Calculated properties

We ran DFT-r2SCAN on Sc2ZnSb4 (P-4m2) ((001) in-plane biaxial strain of -0.8%) and found that its mean in-plane normal stress in the tension-positive convention is -1.086 GPa.

When Co6PdCu (Pmm2) is calculated with EAM (force field), the minimum optical phonon frequency ω_min at the Γ point (imaginary modes negative) is 76.13 cm⁻¹.

We ran DFT-PBEsol on SrAg2GeS4 (Pmn2_1) ((100) in-plane biaxial strain of +3%) and found that its atomic volume is 24.1 A^3/atom.

We ran HSE06+D3 on Sc2Sb2Se3Te3 (Pm) and found that its atomic volume is 28.4 A^3/atom.

We ran PBEsol+SOC on Cd3PrBi2 (P-3m1) and found that its DOS near EF (about ±0.2 eV) is 1.478 states/eV per atom, its largest atomic spin magnetic moment is 2.126 μ_B and its maximum magnitude of the site-projected orbital moment is 2.206 μ_B.

When LaCeNi2Bi2 (P-4m2) is calculated with PBEsol+SOC, the DOS near EF (about ±0.2 eV) is 1.418 states/eV per atom, the largest atomic spin magnetic moment is 0.634 μ_B and the maximum magnitude of the site-projected orbital moment is 0.637 μ_B.

When Ba4BiI5 (Immm) ([010], [001] shear strain component = +1.12%) is calculated with DFT-r2SCAN, the directional harmonic mean hole mass ⟨1/mh*⟩⁻¹ is 0.669 mₑ, the strain energy per atom is 0.066 meV per atom and the shearing stress (τ) is 0.040 GPa.

When Rh5MgAl4 (P4/mmm) is calculated with DFT-HSE06, the DOS near EF (about ±0.2 eV) is 0.126 states/eV per atom.

We ran PET-MAD-S 1.6 (machine-learned potential) on B2 strontium monotelluride and found that its atomic volume is 33.8 A^3/atom.

When Na2LiCa6N3Te3 (C2/m) is calculated with DFT-PBEsol, the heat of formation is -1.07 eV/atom.

When InGa4P2As3 (Imm2) ((001) in-plane biaxial strain of -1.5%) is calculated with GFN1-xTB (tight binding), the strain energy per atom is 3.090 meV per atom and the mean in-plane normal stress in the tension-positive convention is -1.421 GPa.

When C8H6Br4 (P-1) (at 6 GPa) is calculated with HSE06+D3, the calculated lowest direct bandgap is 3.991 eV.